Computed values

With DFT (r2SCAN), we obtain for a (110)-oriented surface of wurtzite-stannite Cu2MgSiS4 a non-dissociative H2 adsorption energy with the r2SCAN functional of -0.12 eV. Calculations on a (01-12)-oriented surface of Ba5La3Te8 (R-3m) with DFT (r2SCAN) yield a non-dissociative H2 adsorption energy with the r2SCAN functional of -0.12 eV. With DFT (r2SCAN), we obtain for the (001) surface of Zn2VO4 (P4122) a non-dissociative H2 adsorption energy with the r2SCAN functional of -0.13 eV. With DFT (r2SCAN), we obtain for a (001)-oriented surface of Sr3Ni2O6 (I4/mmm) a non-dissociative H2 adsorption energy with the r2SCAN functional of -0.08 eV. With DFT (r2SCAN), we obtain for the (001) surface of Rb2CrO4 (Pnma) a non-dissociative H2 adsorption energy with the r2SCAN functional of -0.06 eV. Calculations on a (010)-oriented surface of Mg2CdTeSe2 (Cmc2_1) with DFT (r2SCAN) yield a non-dissociative H2 adsorption energy with the r2SCAN functional of -0.11 eV. With DFT (r2SCAN), we obtain for a (111)-oriented surface of GdCu2O4 (C2/c) a non-dissociative H2 adsorption energy with the r2SCAN functional of -0.72 eV. With DFT (r2SCAN), we obtain for a (110)-oriented surface of chalcopyrite LiInS2 a non-dissociative H2 adsorption energy with the r2SCAN functional of -0.10 eV. Calculations on the (010) surface of Ba3Si2As4 (C2/c) with DFT (r2SCAN) yield a non-dissociative H2 adsorption energy with the r2SCAN functional of -0.13 eV. With DFT (r2SCAN), we obtain for a (110)-oriented surface of AgMg2GaS4 (Pmn2_1) a non-dissociative H2 adsorption energy with the r2SCAN functional of -0.16 eV. Calculations on a (110)-oriented surface of B2 YIn with DFT (r2SCAN) yield a non-dissociative H2 adsorption energy with the r2SCAN functional of -0.22 eV. Calculations on a (10-11)-oriented surface of 1H-CaAlSi (P-6m2) with DFT (r2SCAN) yield a non-dissociative H2 adsorption energy with the r2SCAN functional of -0.10 eV.